With LC-ωPBE-D3(BJ)/SMD//B3LYP-D4, we obtain for HF attack on a SiF3-N(CH3)SiH3 cluster representing SiCN with Si–N bond rupture in aqueous medium (1 M etchant, 3 more waters treated explicitly, associative channel) (remark: this method missed its lab check; in ωB97M-V/SMD it lies below a neighboring minimum, so is no barrier from that side) a Gibbs energy of the second transition state relative to the separated reactants (H transfer, 25 °C) of 8.2 kJ/mol.